Formula & Symmetry & System & Functional & Remark & Result \\
\hline
AgCu2Al & P-6m2 & - & RPBE & doubtful & DOS within ~0.2 eV of E_F 0.202 states/eV per atom \\
HfMoSeTe3 & P3m1 & ε_biax = -1% in the (0001) plane & r2SCAN+rVV10 & - & DOS within ~0.2 eV of E_F 0.278 states/eV per atom \\
LaBiTi2O6 & P4/mmm & cell parameters taken from LaBiAl2O6 & rSCAN & - & DOS within ~0.2 eV of E_F 0.511 states/eV per atom \\
LiCu4PAs2 & P4/mmm & - & revTPSS & - & DOS within ~0.2 eV of E_F 0.511 states/eV per atom \\
RuIrO4 & Cmmm & -2.4% biaxial strain in the (010) plane & DFT-r2SCAN & - & DOS within ~0.2 eV of E_F 0.416 states/eV per atom; strain energy E_s 30.78 meV per atom; mean in-plane stress (negative in compression) -19.85 GPa \\
Na6GeS & P-6m2 & 4 GPa & DFT-PBE & - & DOS within ~0.2 eV of E_F 0.252 states/eV per atom \\
Ta2VSi6 & C222 & - & LAK & - & DOS within ~0.2 eV of E_F 0.374 states/eV per atom \\
CsHg4As3 & P4/mmm & - & SCAN & - & DOS within ~0.2 eV of E_F 0.319 states/eV per atom \\